Calculated properties

## ordered Mg0.5Hg0.5O (R-3m)
B3LYP results
magnetic moment per atom: 0.00 μB/atom

## GaBe2Hf2 (P4/mbm), (001) face
r2SCAN results
surface formation energy: 2.42 J m⁻²

## Ga4CaO7 (C2/c)
r2SCAN+rVV10 results
remark: or more
mh* along the heaviest direction: 50 m_e

## Rb2MgSnTe4 (I-42m), (110) surface
r2SCAN results
VBM depth below vacuum: 3.52 eV

## Nb3WSe8 (Cm)
r2SCAN+rVV10 results
volume per atom: 21.9 Å³ per atom

## Mg3Au (P63/mmc)
r2SCAN results
modulus of rigidity (G): 33 GPa
Young modulus: 85 GPa

## ordered GeTe0.25Se0.75 (Pmn21)
r2SCAN+rVV10 results
lowest E_f (antisite pair): 1.04 eV

## InZr3C (Pm-3m)
r2SCAN results
compression modulus: 140 GPa